Calculated properties

the aqueous equilibrium [Cu(H2O)6]²⁺ + C6H15NO3 ⇌ [Cu(C6H15NO3)(H2O)]²⁺ + 5 H2O (ligand, in any protonation state: triethanolamine) was studied in ωB97M-V/C-PCM//B3LYP-D4 with no outer waters (remark: the same calculation in ωB97M-V/SMD missed its lab check; a structure keeps a stray imaginary mode), where its log K for binding at 25 °C equals 12.4.